Simulation summary

According to r²SCAN+rVV10, (001)-oriented polar orthorhombic ZrO2 (space group Pca2_1) between short-circuited nitrogen-terminated HfN(111) electrodes (8 cation planes thick, rock-salt HfN strained to fit the film, abrupt single-domain model, polarization counted from cubic fluorite) (remark: not checked against measurements) has a lower principal epitaxial strain of the electrode on the film (tensile positive) of -4.9 % and a principal strain ε_max of the electrode constrained to the film lattice (negative if compressive) of -4.7 %. According to r²SCAN+rVV10, the Mo(110)/wz-Al0.67Sc0.33N(0001)/Mo(110) heterostructure under short-circuit conditions (8 cation planes thick, ordered alloy with zigzag chains of the rarer cation, bcc Mo strained to fit the film, single domain) (remark: not checked against measurements) has a lower principal epitaxial strain of the electrode on the film (tensile positive) of -4.3 % and a principal strain ε_max of the electrode constrained to the film lattice (negative if compressive) of 3.6 %. According to r²SCAN+rVV10, a w-AlN(0001) parallel-plate capacitor (TaC(110) plates, shorted, V = 0) (8 cation planes thick, rock-salt TaC strained to fit the film, abrupt single-domain model) (remark: not checked against measurements) has a lower principal epitaxial strain of the electrode on the film (tensile positive) of -1.5 % and a principal strain ε_max of the electrode constrained to the film lattice (negative if compressive) of 0.5 %. At the r²SCAN+rVV10 level, a tetragonal P42/nmc ZrO2 (100) film sandwiched between Ir(110) electrodes under short-circuit conditions (8 cation planes thick, clamped to the polar phase's lattice, pseudocubic indices, fourfold axis in the plane along the polar phase's long axis, fcc Ir strained to fit the film, abrupt single-domain model) (remark: not checked against measurements) shows a lower principal epitaxial strain of the electrode on the film (tensile positive) of -3.1 % and a principal strain ε_max of the electrode constrained to the film lattice (negative if compressive) of -1.4 %.